## zinc-blende GaP (F-43m), Mn on Ga's site, charge 0, spin 2, about C3v symmetry, nucleus: P with 4 Ga at 2.36 Å, 5.98 Å from the atom with the most spin, mean of 3 alike
hybrid DFT (HSE06) results
remark: the isotropic part lacks core polarization
eigenvalue of A(³¹P) closest to zero: 3.06 MHz
³¹P hyperfine parameter Ayy (principal value of intermediate magnitude): 3.12 MHz
³¹P HFC Azz (principal value of largest magnitude): -5.15 MHz